DFT results

With PBEsol, we obtain for CoCsCl3 [R-3m, rhombohedral] (with the lattice vectors of CsMnCl3) a mean distance to the nearest neighbour of 2.654 Å and a mean distance from the Co site to its 6 nearest neighbours of 2.448 Å. Calculations on a free-standing 2D crystal of CdI2 with PBE yield a mean distance to the nearest neighbour of 3.035 Å, a height between the outermost atoms of 3.447 Å, a lattice constant a of 4.327 Å and a mean distance from the I site to its 3 nearest neighbours of 3.035 Å. With PBEsol, we obtain for Ni4GeSi3 [Pm, monoclinic] (applied [001]–[100] shear of +2.4%) a mean distance to the nearest neighbour of 2.279 Å, a shortest distance from Ni to its first shell of neighbours of 2.248 Å and a longest distance from Ni to its first shell of neighbours of 2.742 Å. Calculations on In2PSb [P3m1, trigonal] ((11-20) plane strained biaxially by +1%, remaining dimensions unchanged) with PBEsol yield a mean distance to the nearest neighbour of 2.638 Å, a shortest distance from In to its first shell of neighbours of 2.571 Å and a longest distance from In to its first shell of neighbours of 2.849 Å. Calculations on Ge2SeTe [Cm, monoclinic] (applied [100]–[010] shear of +2.4%) with r2SCAN yield a mean distance to the nearest neighbour of 2.654 Å, a shortest distance from Se to its first shell of neighbours of 2.601 Å and a longest distance from Se to its first shell of neighbours of 3.281 Å. With PBEsol, we obtain for Ru2TiTa [P4/mmm, tetragonal] ((100) plane strained biaxially by +3%, remaining dimensions unchanged) a mean distance to the nearest neighbour of 2.717 Å, a shortest distance from Ti to its first shell of neighbours of 2.702 Å and a longest distance from Ti to its first shell of neighbours of 2.702 Å. With PBEsol, we obtain for AlCoRuNb [P4mm, tetragonal] (under uniaxial strain of +2% in the [001] direction, other dimensions fixed) a mean distance to the nearest neighbour of 2.600 Å, a shortest distance from Ru to its first shell of neighbours of 2.627 Å and a longest distance from Ru to its first shell of neighbours of 3.060 Å. Calculations on PbBrI [P3m1, trigonal] ((0001) plane strained biaxially by +1.6%, remaining dimensions unchanged) with rev-vdW-DF2 yield a mean distance to the nearest neighbour of 3.142 Å, a shortest distance from Pb to its first shell of neighbours of 3.086 Å and a longest distance from Pb to its first shell of neighbours of 3.254 Å. With PBE, we obtain for TiSi3O8 [C2/m] (+2.25% biaxial strain in the (010) plane, other dimensions held) a mean distance to the nearest neighbour of 1.806 Å, a shortest distance from Ti to its first shell of neighbours of 1.927 Å and a longest distance from Ti to its first shell of neighbours of 2.039 Å. With PBEsol, we obtain for ReTaNb2 [P2/m, monoclinic] (with the lattice vectors of Nb2VRe) a mean distance to the nearest neighbour of 2.682 Å and a mean distance from the Ta site to its 8 nearest neighbours of 2.728 Å. Calculations on Ba3GeO5 [I4/mcm, tetragonal] ((001) plane strained biaxially by +1.5%, remaining dimensions unchanged) with PBE yield a mean distance to the nearest neighbour of 2.218 Å, a shortest distance from Ba to its first shell of neighbours of 2.671 Å and a longest distance from Ba to its first shell of neighbours of 3.132 Å. With PBEsol, we obtain for a free-standing 2D crystal of GaTe (uniaxially strained by +1.5% along a shortest lattice vector) a mean distance to the nearest neighbour of 2.551 Å, a height between the outermost atoms of 4.968 Å, a shortest distance from Ga to its first shell of neighbours of 2.438 Å, a longest distance from Ga to its first shell of neighbours of 2.674 Å and a transverse strain in the plane of -0.351 %. Calculations on TiSiO4 [C2/m, monoclinic] (under uniaxial strain of +3% in the [010] direction, other dimensions fixed) with r2SCAN yield a mean distance to the nearest neighbour of 1.813 Å, a shortest distance from Ti to its first shell of neighbours of 1.911 Å and a longest distance from Ti to its first shell of neighbours of 1.963 Å. Calculations on Cu2LaSi2 [I4/mmm, tetragonal] (under uniaxial strain of +4.5% in the [110] direction, other dimensions fixed) with r2SCAN yield a mean distance to the nearest neighbour of 2.603 Å, a shortest distance from La to its first shell of neighbours of 3.178 Å and a longest distance from La to its first shell of neighbours of 3.300 Å. Calculations on Bi3Sr5 [P63/mcm, hexagonal] (under uniaxial strain of +1.5% in the [11-20] direction, other dimensions fixed) with PBEsol yield a mean distance to the nearest neighbour of 3.371 Å, a shortest distance from Sr to its first shell of neighbours of 3.313 Å and a longest distance from Sr to its first shell of neighbours of 4.145 Å. With PBEsol, we obtain for Ta3CaBa2O9 [P4/mmm, tetragonal] (with the lattice vectors of Sr2CaTa3O9) a mean distance to the nearest neighbour of 2.158 Å and a mean distance from the Ba site to its 12 nearest neighbours of 2.858 Å. Calculations on Al2PAs [P-4m2, tetragonal] (with the lattice vectors of Ga2PAs) with PBEsol yield a mean distance to the nearest neighbour of 2.388 Å and a mean distance from the Al site to its 4 nearest neighbours of 2.402 Å. With PBE, we obtain for a free-standing 2D crystal of MoSe2 (with the lattice vectors of MoS2) a mean distance to the nearest neighbour of 2.517 Å, a height between the outermost atoms of 3.439 Å and a mean distance from the Se site to its 3 nearest neighbours of 2.517 Å. Calculations on NiCo3GeSi3 [R3, rhombohedral] (applied [11-20]–[1-100] shear of +0.75%) with PBEsol yield a mean distance to the nearest neighbour of 2.315 Å, a shortest distance from Co to its first shell of neighbours of 2.295 Å and a longest distance from Co to its first shell of neighbours of 2.781 Å. With PBE, we obtain for a free-standing 2D crystal of MgCdBr4 a mean distance to the nearest neighbour of 2.730 Å, a height between the outermost atoms of 3.110 Å, a lattice constant a of 3.963 Å, a lattice constant b of 6.892 Å and a mean distance from the Mg site to its 6 nearest neighbours of 2.719 Å. Calculations on quartz (SiO2) [P3221, trigonal] ((11-20) plane strained biaxially by +1.5%, remaining dimensions unchanged) with PBEsol yield a mean distance to the nearest neighbour of 1.617 Å, a shortest distance from Si to its first shell of neighbours of 1.617 Å and a longest distance from Si to its first shell of neighbours of 1.621 Å. With PBEsol, we obtain for Na6SbBi [P-6m2, hexagonal] (with the lattice vectors of Na6AsBi) a mean distance to the nearest neighbour of 3.046 Å and a mean distance from the Sb site to its 11 nearest neighbours of 3.232 Å. With PBEsol, we obtain for SiGe [P3m1, trigonal] (applied [1-100]–[0001] shear of +1.5%) a mean distance to the nearest neighbour of 2.388 Å, a shortest distance from Ge to its first shell of neighbours of 2.385 Å and a longest distance from Ge to its first shell of neighbours of 2.423 Å. With PBE, we obtain for Cu3PO4F3 [R3, rhombohedral] (with the lattice vectors of Sn3PO4F3) a mean distance to the nearest neighbour of 1.743 Å and a mean distance from the Cu site to its 4 nearest neighbours of 2.003 Å.